We ran DFT (r2SCAN) on YScPd (space group Pnma) and found that its net spin moment is 0.00 Bohr magnetons per atom.
We ran DFT (PBEsol) on K2PH2 (space group Imm2) and found that its computed direct gap Eg^dir is 1.07 eV.
We ran DFT-LDA on η-carbide-type Mo3Fe2GeN and found that its density is 9.84 g/cm^3 and its density of states at the Fermi energy is 0.54 per eV per atom.
We ran r2SCAN+rVV10 on CaBi2Cl2 (space group P-3m1) and found that its volume per atom is 31.1 Å³ per atom.
We ran DFT (PBE) on Nb2WB2 (space group P4/mbm) and found that its density is 10.52 g/cm^3, its energy above the convex hull of competing phases is -1 meV atom⁻¹, its cohesive energy (E_coh) is 7.61 eV per atom and its density of states at the Fermi energy is 0.27 per eV per atom.
When Ba2Mn3As4 (space group Cmmm) is calculated with DFT (r2SCAN), the density is 5.54 g/cm^3, the energy above the convex hull of competing phases is 13 meV atom⁻¹ and the cohesive energy (E_coh) is 3.78 eV per atom.
We ran DFT (r2SCAN) on BaEuSi4 (space group P-3m1) and found that its computed Eg is 0.00 eV.
When KNi2F8 (space group P-1) is calculated with PET-OMat, harmonic (on a structure that the potential relaxed and DFT didn't), the MLIP-predicted lowest ω_opt(Γ) (< 0 if imaginary) is 50 cm⁻¹, the MLIP highest zone-center phonon frequency without the non-analytical correction is 625 cm⁻¹, the lowest phonon frequency at cell-doubling wavevectors from a machine-learning potential (negative if imaginary) is 4 cm⁻¹, the MLIP minimum phonon frequency ω_min (negative if imaginary, otherwise 0) is 0 cm⁻¹, the maximum phonon frequency (machine-learning potential) is 636 cm⁻¹ and the average phonon frequency from a machine-learning interatomic potential is 277 cm⁻¹.
When Li2NiSb (space group F-43m) is calculated with DFT (PBE), the computed Eg is 0.00 eV.
We ran DFT (r2SCAN) on BaCuScS3 (space group Cmcm) and found that its density is 4.43 g/cm^3, its energy above the convex hull of competing phases is -75 meV atom⁻¹ and its cohesive energy (E_coh) is 5.02 eV per atom.
When BeP2O6 (space group P4_32_12) is calculated with DFT (r2SCAN), the density is 2.63 g/cm^3, the energy above the convex hull of competing phases is 19 meV atom⁻¹ and the cohesive energy (E_coh) is 5.55 eV per atom.
We ran r2SCAN+U on WCl4 (space group C2/m) and found that its formation energy per atom is -0.96 eV per atom. Measurements on WCl4 (rhombohedral) find a formation enthalpy of -0.9193 eV/atom (298 K).
When Ag4BeF4 (space group I-42m) is calculated with hybrid DFT (HSE06), the volume per atom is 15.9 Å³ per atom.
We ran DFT (PBE) on LiGdO2 (space group P2_1/c) and found that its volume per atom is 11.7 Å³ per atom.
We ran DFT (r2SCAN) on LiZr2N3 (space group C2/m) and found that its net spin moment is 0.00 Bohr magnetons per atom.
We ran r2SCAN+D4 on BOF (space group P3m1) and found that its net spin moment is 0.00 Bohr magnetons per atom.